DFT results

When atomic H adsorbed on α-cristobalite SiO2(101) with 4.9 Cl per nm² (coverage of 0.61 × 10¹⁴ cm⁻²) is calculated with r²SCAN+rVV10 (remark: not checked against measurements), the energy of adsorption, negative when adsorption is favorable is -0.07 eV and the energy of adsorption from half an isolated H$_2$ molecule is 2.27 eV.